Calculated properties

reaction Rh(Me-amd)(CO)2* → Rh(Me-amd)(CO)* + CO* on Rh(111) precovered with 10.2 H per nm², 1.57 nm² cell, Me-amd: N,N'-dimethylacetamidinate by harmonic transition-state theory on r²SCAN+rVV10//rev-vdW-DF2 (remark: the same calculation in rev-vdW-DF2 missed its lab check on clean surfaces' barriers; a ligand is bound by another atom than usual; the slab's lower magnetic state isn't used; may be too fast, as any rise to the separated fragments isn't counted) => log10 of the forward rate coefficient in s⁻¹ at 200 °C 10.8, log10 of the forward rate coefficient in s⁻¹ at 300 °C 11.1, log10 of the forward rate coefficient in s⁻¹ at 400 °C 11.4
dissociative step O2* → 2 O* on the Ir(211) slab precovered to 1.6 hfac nm⁻², 1.82 nm² cell, hfac: hexafluoroacetylacetonate by harmonic transition-state theory on rev-vdW-DF2 (remark: this method missed its lab check on clean surfaces' barriers) => log10 of the forward rate coefficient in s⁻¹ at 200 °C 13.0, log10 of the forward rate coefficient in s⁻¹ at 300 °C 13.0, log10 of the forward rate coefficient in s⁻¹ at 400 °C 13.0, log₁₀(k_−1/s⁻¹), reverse step, per site with θ = 1 for each reacting adsorbate, T = 300 °C -4.4
reaction Pt(CH3)3(Cp)* → Pt(CH3)3* + (Cp)* on Pt(111) by harmonic transition-state theory on r²SCAN+rVV10//rev-vdW-DF2 (remark: the same calculation in rev-vdW-DF2 missed its lab check on barriers; only an estimate, as no saddle converged) => log10 of the forward rate coefficient in s⁻¹ at 200 °C 8.2, log10 of the forward rate coefficient in s⁻¹ at 300 °C 9.1, log10 of the forward rate coefficient in s⁻¹ at 400 °C 9.6, log₁₀(k_−1/s⁻¹), reverse step, per site with θ = 1 for each reacting adsorbate, T = 300 °C -13.8, log10 of the reactive uptake coefficient per gas-surface collision at T = 300 °C 0.0
the reaction Ti(CH3)Cl3* + SiCl3* → Ti(CH3)Cl2* + SiCl4* on Si-terminated C49-TiSi2(021) (axes a < c < b) by harmonic transition-state theory on rev-vdW-DF2 (remark: this method missed its lab check on barriers; an adsorbed state has a lower form, perhaps behind a barrier; the path may rise further; only an estimate, as no saddle converged; further bonds break past the saddle) => log10 of the forward rate coefficient in s⁻¹ per surface site at 200 °C, for unit coverages of the reactants 9.7, log10 of the forward rate coefficient in s⁻¹ per surface site at 300 °C, for unit coverages of the reactants 10.1, log10 of the forward rate coefficient in s⁻¹ per surface site at 400 °C, for unit coverages of the reactants 10.4
the reaction Ta(CH3)3Cl2* → Ta(CH3)2Cl2* + CH3* on Si-terminated TaSi2(10-12) precovered with 7.9 Cl per nm², 1.53 nm² cell by harmonic transition-state theory on optB88-vdW//rev-vdW-DF2 (remark: the same calculation in rev-vdW-DF2 missed its lab check on clean surfaces' barriers; the surface itself rearranges; the layer rearranges into a lower form than its reference; counts from the reactant's rearranged layer; the top may be too high, as its layer is in a higher form than the reactant's; may include a further rebuilding of the surface; DFT didn't follow the whole path; may be too fast, as any rise to the separated fragments isn't counted) => log10 of the forward rate coefficient in s⁻¹ at 200 °C 1.6, log10 of the forward rate coefficient in s⁻¹ at 300 °C 3.2, log10 of the forward rate coefficient in s⁻¹ at 400 °C 4.4
reaction Ni(CH2CHCH2)(Cp)* → Ni(cyclo[CCHCHCHCH])(CH2CHCH2)* + H* on Ni-terminated δ-Ni2Si(100) (axes b < a < c) precovered with 7.6 H per nm², lateral cell area: 1.05 nm² by harmonic transition-state theory on RPBE//rev-vdW-DF2 (remark: the layer rearranges into a higher form than its reference, and a lower one may exist; an adsorbate's ring lies on the surface, and has nearly left its metal; DFT didn't follow the whole path; may be too fast, as any rise to the separated fragments isn't counted; the reactant is unbound in this method, so this means little) => log10 of the forward rate coefficient in s⁻¹ at 200 °C 0.9, log10 of the forward rate coefficient in s⁻¹ at 300 °C 3.1, log10 of the forward rate coefficient in s⁻¹ at 400 °C 4.7
reaction Mo(CH2CHCH2)Cp(CO)2* → Mo(CH2CHCH2)(CO)2* + (Cp)* on Mo(321) precovered with 10.8 H per nm², lateral cell area: 1.67 nm² by harmonic transition-state theory on r²SCAN+rVV10//rev-vdW-DF2 (remark: the same calculation in rev-vdW-DF2 missed its lab check on clean surfaces' barriers; an adsorbate's ring lies on the surface, and has nearly left its metal; the barrier may be too high, as the path starts above the reactants' lowest state; may be too fast, as any rise to the separated fragments isn't counted) => log10 of the forward rate coefficient in s⁻¹ at 200 °C 8.0, log10 of the forward rate coefficient in s⁻¹ at 300 °C 9.0, log10 of the forward rate coefficient in s⁻¹ at 400 °C 9.7
elementary step Ru(acac)3* → Ru(CH3C(O)CHC(CH2)O)(acac)2* + H* on Ru(10-15) with 5.9 O nm⁻² preadsorbed, 1.69 nm² cell, acac: acetylacetonate by harmonic transition-state theory on rev-vdW-DF2 (remark: this method missed its lab check on clean surfaces' barriers; the layer rearranges into a higher form than its reference, and a lower one may exist; the search may have missed a lower arrangement of the layer; may be too fast, as any rise to the separated fragments isn't counted) => log10 of the forward rate coefficient in s⁻¹ at 200 °C 9.3, log10 of the forward rate coefficient in s⁻¹ at 300 °C 9.7, log10 of the forward rate coefficient in s⁻¹ at 400 °C 10.0, log10(reaction probability per collision from the gas) at 300 °C, site blocking by the layer ignored 0.0
Al(N(CH3)2)3I(a) → Al(N(CH3)2)3(a) + I(a) on Al-terminated D0_23-type ZrAl3(110) by harmonic transition-state theory on r²SCAN+rVV10//rev-vdW-DF2 (remark: the same calculation in rev-vdW-DF2 missed its lab check on barriers) => log10 of the forward rate coefficient in s⁻¹ at 200 °C 6.5, log10 of the forward rate coefficient in s⁻¹ at 300 °C 7.6, log10 of the forward rate coefficient in s⁻¹ at 400 °C 8.3, log₁₀(k_−1/s⁻¹), reverse step, per site with θ = 1 for each reacting adsorbate, T = 300 °C 1.1
CCHN* → CHC* + N* on Co/Si-terminated CoSi2(110) by harmonic transition-state theory on RPBE//rev-vdW-DF2 => log10 of the forward rate coefficient in s⁻¹ at 200 °C 1.2, log10 of the forward rate coefficient in s⁻¹ at 300 °C 3.3, log10 of the forward rate coefficient in s⁻¹ at 400 °C 4.8, log₁₀(k_−1/s⁻¹), reverse step, per site with θ = 1 for each reacting adsorbate, T = 300 °C 8.1
reaction Ru(acac)3* → Ru(acac)2* + acac* on Al-terminated RuAl(100) precovered with 2.5 CH3 per nm², 1.61 nm² cell, acac: acetylacetonate by harmonic transition-state theory on RPBE//rev-vdW-DF2 (remark: DFT didn't follow the whole path; may be too fast, as any rise to the separated fragments isn't counted) => log10 of the forward rate coefficient in s⁻¹ at 200 °C 10.2, log10 of the forward rate coefficient in s⁻¹ at 300 °C 10.6, log10 of the forward rate coefficient in s⁻¹ at 400 °C 10.9
SiCHCH2* → CH2CH* + Si* step on the (101) face of Al/Cu-terminated θ-CuAl2 by harmonic transition-state theory on r²SCAN+rVV10//rev-vdW-DF2 (remark: the same calculation in rev-vdW-DF2 missed its lab check on barriers) => log10 of the forward rate coefficient in s⁻¹ at 200 °C 4.6, log10 of the forward rate coefficient in s⁻¹ at 300 °C 6.1, log10 of the forward rate coefficient in s⁻¹ at 400 °C 7.2, log₁₀(k_−1/s⁻¹), reverse step, per site with θ = 1 for each reacting adsorbate, T = 300 °C 4.0
SiClF3_ads → SiClF2_ads + F_ads on silicon-terminated Mo5Si3(110) by harmonic transition-state theory on RPBE//rev-vdW-DF2 (remark: DFT didn't follow the whole path; the reactant is unbound in this method, so this means little) => log10 of the forward rate coefficient in s⁻¹ at 200 °C 0.5, log10 of the forward rate coefficient in s⁻¹ at 300 °C 2.5, log10 of the forward rate coefficient in s⁻¹ at 400 °C 3.8
splitting of adsorbed HCHO into adsorbed CH2 and one oxygen adatom on the silicon-terminated (210) face of HfSi (axis lengths b < c < a) by harmonic transition-state theory on rev-vdW-DF2 (remark: this method missed its lab check on barriers) => log10 of the forward rate coefficient in s⁻¹ at 200 °C 5.4, log10 of the forward rate coefficient in s⁻¹ at 300 °C 6.8, log10 of the forward rate coefficient in s⁻¹ at 400 °C 7.9, log₁₀(k_−1/s⁻¹), reverse step, per site with θ = 1 for each reacting adsorbate, T = 300 °C -8.0, log10 of the reactive uptake coefficient per gas-surface collision at T = 300 °C 0.0
elementary step Si3H8* → SiH3SiH2SiH2* + H* on NiSi(111) (Ni/Si termination, Cl precoverage 6.9 nm⁻²), lateral cell area: 1.16 nm² by harmonic transition-state theory on RPBE//rev-vdW-DF2 (remark: an adsorbed state may be short-lived; the reactant is unbound in this method, so this means little) => log10 of the forward rate coefficient in s⁻¹ at 200 °C 9.2, log10 of the forward rate coefficient in s⁻¹ at 300 °C 9.8, log10 of the forward rate coefficient in s⁻¹ at 400 °C 10.3
dissociation of adsorbed dihydrido(cyclopentadienyl)aluminium into adsorbed AlH2 and adsorbed cyclopentadienyl on the (110) surface of Al/Ir-terminated IrAl by harmonic transition-state theory on r²SCAN+rVV10//rev-vdW-DF2 (remark: the same calculation in rev-vdW-DF2 missed its lab check on barriers; a bond is so stretched that an adsorbate may be little more than its pieces; an adsorbate's ring lies on the surface, and has nearly left its metal; the barrier may be far too high, as the path may not begin at the reactant's lowest pose) => log10 of the forward rate coefficient in s⁻¹ at 200 °C -7.4, log10 of the forward rate coefficient in s⁻¹ at 300 °C -3.9, log10 of the forward rate coefficient in s⁻¹ at 400 °C -1.4